CaSeO3 (space group P21/c), In substituting for Se, 1 in 8
functional: r2SCAN+D4
ΔE$_{sub}$: 1.40 eV

SrPt$_{2}$Zn$_{3}$ (space group #191), O$_{\mathrm{i}}^{0}$, 36-atom cell
functional: r2SCAN+D3(BJ)
D(E) averaged from about 0.4 eV below to about 0.4 eV above E$_{F}$: 0.316 states/eV per atom

Cd$_{4}$S$_{3}$Te (11$\bar{2}$0) surface (space group #160), 8.5 Å film
functional: BLYP+D3
remark: doubtful: it includes the strain energy of another functional's geometry
surface energy per unit area: 0.55 J/m2

KAgF$_{6}$ (11$\bar{2}$0) surface (space group #166), 7.7 Å film
functional: mBEEF
calculated electronic band gap: 2.25 eV